Computed values

When Se on Ga's site in GaPSeS3 (P1) is calculated with DD-RSH-CAM, the (+3/+2) defect level above the top of the valence band is 0.22 eV, the (+3/+2) defect level below the bottom of the conduction band is 3.45 eV, the (+2/+1) defect level above the top of the valence band is 0.43 eV, the (+2/+1) defect level below the bottom of the conduction band is 3.24 eV, the (+1/0) defect level above the top of the valence band is 1.21 eV and the (+1/0) defect level below the bottom of the conduction band is 2.46 eV.